First-principles data

We ran PBEsol on SnCuBa in P4/nmm (remark: without LO-TO splitting) and found that its highest Γ-point phonon frequency is 164 cm-1.
We ran PBEsol on Mn2RuSi in F-43m (remark: doubtful; without LO-TO splitting) and found that its highest Γ-point phonon frequency is 332 cm-1.
When BeSrSbH in P3m1 (+1.5% axial strain in the [0001] direction) is calculated with PET-MAD-S 1.6 (machine-learned potential), the volume is 19.3 A^3/atom.
We ran PBEsol on GaInAg2SeTe3 in P1 (pressure: 2 GPa) and found that its lowest zone-center optical phonon frequency (negative if imaginary) is 20.42 cm-1.